compound & symmetry & system & method & remark & result \\
\hline
amorphous Al2O3 with 7.2 OH per nm² & - & Si atom (in a molecule with no bond to the surface; bonded to 3 H and N) of intact adsorbed SiH3(NiPr2), coverage 0.90 per nm² & r2SCAN ΔSCF on r2SCAN+rVV10 geometries & its lab check passed, but had no case like this; one small patch, and a learned potential made the glass; the surface is metastable, as it has a lower form & EB(Si 2p3/2) (adsorbate-free surface E_vac = 0, calibrated to one experimental line) 106.16 eV \\
the aqueous cleavage of the Si-N bond of SiF3-NHSiH3 (a cluster model of silicon nitride) by H3PO4 & - & 2 further explicit waters, etchant at 1 mol/L, an alternative to the lowest path found, associative path & ωB97M-V/C-PCM//B3LYP-D4 & this method missed its lab check; ωB97M-V's Si-N barriers are far below those from measured etch rates & overall free-energy barrier ΔG‡ (25 °C, largest climb from the reactants or any earlier minimum) 53.2 kJ mol⁻¹ \\
the aqueous cleavage of the Si-O bond of Si(CH3)2-O in the ring Si(CH3)2O(SiH2O) (a cluster model of a low-k organosilicate) by HF with H3O⁺ & - & 3 further explicit waters, etchant at 1 mol/L, its parts already together, associative path & r2SCAN-D4/SMD//B3LYP-D4 & this method missed its lab check & Gibbs free energy of association of the separated reactants into the reactant complex at 25 °C 27.7 kJ mol⁻¹; Gibbs free energy of the first transition state (Si-F bond formation and H transfer) relative to the separated reactants at 25 °C 35.2 kJ mol⁻¹; ΔG of the first intermediate (adduct) vs. separated reactants at 25 °C 37.9 kJ mol⁻¹; G(INT2, adduct) − G(separated reactants) at 25 °C 27.8 kJ mol⁻¹; ΔG(separated reactants → Si-O cleavage TS3) at 25 °C 37.8 kJ mol⁻¹; relative Gibbs energy of the post-reaction complex (25 °C, separated reactants as zero) -97.7 kJ mol⁻¹ \\
Sr/Sn co-doped zinc-blende GaN (12.5% Sr and 12.5% Sn, as fractions of cation sites) & - & stress-free, Ga₃₆Sr₆Sn₆N₄₈ SQS supercell, one configuration & DFT (LDA) & not checked against measurements & cell length a 4.632 angstrom \\
Cl-adsorbed Si(111) (θ = 2.6 Cl/nm², clean starting surface: 2×2 with adatoms and rest atoms) & - & cell area 1.53 nm² & r2SCAN+rVV10 & a rebuilt layer, which a real surface needn't reach & Q_Bader (mean) of added Cl bound to 1 Si -0.77 e; mean Cl-Si bond length for added Cl bonded to 1 Si 2.076 angstrom \\
w-aluminum nitride & - & defect pair of Zn at the Al position and Ge at the Al position, charge +1, spin 1/2, about C1 symmetry, nucleus: N with 3 Al at 1.84 to 1.89 Å and 1 Zn at 1.96 Å, 3.29 Å from the atom with the most spin & DD-PBE0 on HSE06 geometries & - & a_iso(¹⁴N) 2.03 MHz; ¹⁴N dipolar HFCC A_dip (A∥ = A_iso + 2A_dip) 3.30 MHz; ¹⁴N nuclear quadrupole coupling constant 1.04 MHz; Voronoi spin population of the atom 0.061 electrons \\
interstitial oxygen near the interface between amorphous HfO₂ and monolayer WSe₂ & - & 6.8 Å into the amorphous HfO2 from interface 2, bonded to 3 Hf at charge 0, bonded to 3 Hf at charge -2, Fermi level at the VBM of monolayer WSe2, against O2 molecules & HISS & one site in one model; the defect moves or rebonds away from this site; not checked against measurements & ΔHf (q = 0) 0.93 eV \\
W5Si3 & I4/mcm & W5Si3-type structure, in tension along [110], other stresses relaxed & DFT-r2SCAN & - & d(W–Si) of the most stretched bond at tensile strain ε = 0% 2.525 angstrom; d(W–Si) of the most stretched bond at tensile strain ε = 1% 2.543 angstrom; d(W–Si) of the most stretched bond at tensile strain ε = 2.5% 2.570 angstrom; d(W–Si) of the most stretched bond at tensile strain ε = 5% 2.616 angstrom; d(W–Si) of the most stretched bond at tensile strain ε = 7.5% 2.664 angstrom; d(W–Si) of the most stretched bond at tensile strain ε = 10% 2.713 angstrom \\
hexagonal La2O3 & P-3m1 & Ni on La's site, charge +1, spin 2, about Cs symmetry, nucleus: O with 1 Ni at 1.93 Å and 3 La at 2.35 Å, 1.93 Å from the atom with the most spin & r2SCAN on HSE06 geometries & a lower, rearranged state exists & ¹⁷O nuclear quadrupole coupling e²Qq/h -4.10 MHz; Voronoi spin population of the atom 0.182 electrons \\
diffusion of the substitutional Si–V_Al complex along the [11̄0]-axis Σ3 (112) symmetric tilt grain boundary of RhAl (CsCl type) & - & - & DFT-PBEsol & not checked against measurements & E_seg relative to the same defect in bulk RhAl (negative = bound) -0.01 eV \\
clean Rh(111) & - & band of the in-plane vibration of H bonded to three Rh (the lower in wavenumber of 2 such; one mode per cell) at the reacting site after the step H2O → OH* + H* (H2O dissociates at a bond to H), simulation cell of 1.0 nm² & rev-vdW-DF2 & not checked against measurements; the product may have lower forms & IR intensity per cell with the field normal to the surface 0.0 km/mol \\
baddeleyite-type hafnium oxide & - & defect pair of Nb at the Hf position and N at the O position, charge +1, spin 1/2, on the O site with 3 Hf at a mean 2.08 Å, about C1 symmetry, nucleus: N with 1 Nb at 2.01 Å and 2 Hf at 2.17 to 2.23 Å, part of the defect and with the most spin & PBEsol on HSE06 geometries & this charge is never the stable one & a_iso(¹⁴N) 14.1 MHz; ¹⁴N dipolar HFCC A_dip (A∥ = A_iso + 2A_dip) 31.3 MHz; ¹⁴N nuclear quadrupole coupling constant 5.61 MHz; Voronoi spin population of the atom 0.725 electrons \\
(CH₃)₂NNH₂* on p-cymene-precovered Ru(0001) (0.6 cymene/nm²) & - & 1.59 nm² cell, cymene: p-cymene & r2SCAN+rVV10//rev-vdW-DF2 & the same calculation in rev-vdW-DF2 missed its lab check on clean surfaces; the clean surface's cell may differ in width & E_ads − E_ads(clean surface), positive if weaker 0.31 eV \\
hydroxylated (101) face of α-cristobalite (SiO₂) bearing 4.9 Q³ silanols per nm² & - & etch step (*O)3Si(CH3) + Cl(g) → (*O)3Si(CH2•) + HCl(g) (Cl• taking H), in-plane cell area of 1.63 nm² & rev-vdW-DF2//r2SCAN+rVV10 & not checked against measurements; without the halogen atom's spin-orbit coupling & binding energy of the reactant to the surface (negative if bound) -0.46 eV; overall reaction energy (isolated reactants to isolated products) 0.04 eV \\
cubic strontium titanate & #221 & Rh at the Ti position & DD-RSH-CAM & the carriers may be the host's own; a charge may not be stable; a further charge may be stable & maximum stable charge state 3 e \\
InGaZnO₄ (amorphous, 6.9 surface OH per nm²) & - & surface Zn atom (bonded to 3 O, and to N of the adsorbate; 1.0 Å below the adsorbate-free surface's top heavy atom) beside intact adsorbed (3-dimethylaminopropyl)dimethylindium, adsorbed at a surface density of 0.86 × 10¹⁴ per cm² & HSE06 ΔSCF on r2SCAN+rVV10 geometries & its lab check passed, but had no case like this; one small patch, and a learned potential made the glass; the surface is metastable, as it has a lower form; partly dissociated, with a bond stretched by over 18%; its calibration, in a metal, may not carry over; a bond of the surface opens & EB(Zn 2p3/2) (adsorbate-free surface E_vac = 0, calibrated to one experimental line) 1026.18 eV \\